DFT results

Calculations on a Ga atom (bonded to 4 O at 1.85 to 1.89 Å) (the higher in coupling of 2 such) in amorphous InGaZnO<sub>4</sub> generated with a cooling rate of 3 K/ps (non-defective cell, melt-quench realization 5) with r2SCAN meta-GGA (remark: such values missed their lab check; a learned potential made the glass) yield a quadrupole coupling C_Q of ⁷¹Ga of 21.6 MHz and a field-gradient asymmetry η of 0.69.